An O atom (bonded to 1 Ga and 2 Zn; 3.43 Å from the defect) at an O vacancy (charge 0; the missing O was bonded to 1 Ga and 2 Zn; nearest metals Zn at 1.8 Å, Zn at 2.4 Å, Ga at 3.5 Å, Zn at 3.6 Å and Zn at 3.6 Å) in amorphous-phase InGaZnO4 was studied in LAK on r2SCAN geometries (remark: such values missed their lab check; a learned potential made the glass; it may ionize in a larger cell; includes a lasting rearrangement of the glass), where its ¹⁷O quadrupole coupling constant (C_Q) equals 4.08 MHz.